With MACE-MPA-0 (machine-learned potential), we obtain for NbMoCSi (space group P3m1, #156) a polycrystalline shear modulus in the Voigt-Reuss-Hill approximation of 66.50 GPa, a Young's modulus E in the Hill approximation of 180.6 GPa, an elastic modulus C11 of 300.1 GPa, an elastic modulus C12 of 162.8 GPa, an elastic modulus C13 of 180.8 GPa and an elastic modulus C33 of 261.0 GPa.

With LDA (VWN), we obtain for KCrH₃ (space group Pm-3m, #221) (remark: doubtful) a density of electronic states g(E) within roughly 0.2 eV on either side of the Fermi level of 0.142 states/eV per atom and an electron spin polarization in an energy window around E_F of 65.76 %.

Calculations on corundum-type dirhodium trioxide with revTPSS yield a harmonic mean of the directional hole effective masses of 2.491 mₑ.

With GFN1-xTB (tight binding), we obtain for ordered Sn₀.₅Ge₀.₂₅Si₀.₂₅ (space group R3m, #160) (under biaxial strain of +3.6% in the (0001) plane) a ΔE vs. the undeformed cell of 21.87 meV atom⁻¹ and an avg. in-plane stress (+ = tension) of 3.661 GPa.